First-principles data

Formula & Case & Method & Remark & Result \\
\hline
diamond(111), with one H on each top C atom & etch step (*C)3CH + NF2(g) → (*C)3C• + NHF2(g) (NF2• taking H), 0.88 nm² cell & r2SCAN+rVV10 & - & change in the cell's outward dipole (at the transition state, from the surface before the step) -0.39 e Å; change in the cell's outward dipole (after the step, with any gaseous product gone, from the surface before the step) -0.06 e Å \\
β-Si$_{3}$N$_{4}$ (0001) slab with 6.0 surface NH$_{2}$ and 6.0 surface NH per square nanometer & etch step (*N)2(*NH)SiF + HF(g) + H2O(g) → (*N)(*NH)SiF2 + *NH + H2O(g) (HF breaking the Si-N back bond (to *N), with H2O as the proton's relay), 1.50 nm² surface cell & HSE06-D3(BJ)//r2SCAN+rVV10 & not checked against measurements & co-adsorption energy of both molecules before reaction (negative if bound) -1.31 eV; reaction energy (from the separated reactants to the separated products) 0.21 eV; reaction energy (from the separated reactants to the separated products, at the best site found) -0.13 eV; reaction energy (from the separated reactants to the adsorbed products, before desorption) -0.23 eV \\